DFT results

monoclinic HfO2 [P21/c, #14], Cu–Al defect pair (Cu(i)–Al(Hf)), charge -1, spin 1/2, about C1 symmetry, nucleus: Hf with 7 O at 2.07 to 2.26 Å and 1 Cu at 2.71 Å, 2.71 Å from the atom with the most spin
functional: hybrid DFT (HSE06)
remark: hardly checked against measurements for such a metal; this charge is never the stable one; the orbital term is left out, and may be large; the isotropic part lacks core polarization
isotropic ¹⁷⁷Hf hyperfine coupling a: 1.73 MHz
axial ¹⁷⁷Hf hyperfine coupling b (A∥ = a + 2b): 4.44 MHz

CH3 on Rh(100)
functional: optB88-vdW//rev-vdW-DF2
remark: the same calculation in rev-vdW-DF2 missed its lab check
adsorption energy (negative if bound): -2.13 eV
formation energy (against CH4(g) and H2(g)): 0.28 eV

non-crystalline ZrF4, ligand transfer F* + Hhfac → hfac* + HF, which hands hfac to a top Zr atom (originally bonded to 6 F), 1.39 nm² surface cell
functional: HSE06-D3(BJ)//r2SCAN+rVV10
remark: r2SCAN+rVV10 missed its lab check on barriers; one site of one small amorphous model; other bonds change too; the saddle may be that of another motion
overall barrier (largest rise from any state to a later one, desorption included): 1.06 eV

pristine GaAs(110), N atom (in C6H18N3Ti; bonded to 2 C and Ti; one of 2 alike) of the adsorbed product of the step Ti(NMe2)4 → Ti(NMe2)3* + NMe2*, adsorption density 0.74 nm⁻²
functional: r2SCAN ΔSCF on r2SCAN+rVV10 geometries
remark: not checked against measurements; the product may have lower forms; less sure, as electrons probably drifted into a level that the hole pulls down
core-level N 1s binding-energy shift (relative to N bonded to 2 C and Ti in gaseous Ti(NMe2)4): 0.63 eV
final-state (screening) part of the N 1s shift (relative to N bonded to 2 C and Ti in gaseous Ti(NMe2)4): -1.56 eV